Task: estimate the DFT (r2SCAN) result for sulfur at the nitrogen position (S_N) (site 3 of 4) in Ti7C3N4 (R3m, rhombohedral) (with 25% sulfur).
Answer: electronic density of states near the Fermi level (within about 0.4 eV) 0.358 states/eV per atom

Q: What does DFT (PBEsol) give for a neutral hydrogen interstitial (H_i) in titanium monohydride (TiH) (Fm-3m, cubic) (periodic cell with 54 atoms)?
A: The electronic density of states near the Fermi level (within about 0.4 eV) is 0.817 states/eV per atom.

Task: estimate the SCAN result for NbRh (P4/mmm, tetragonal).
Answer: electronic density of states near the Fermi level (within about 0.4 eV) 0.827 states/eV per atom

Task: estimate the PBE+D3(BJ) result for MoVS2Se2 (P3m1, trigonal).
Answer: electronic density of states near the Fermi level (within about 0.4 eV) 0.296 states/eV per atom, electron spin polarization in an energy window around EF -19.87 % and highest spin moment of any atom 0.741 Bohr magnetons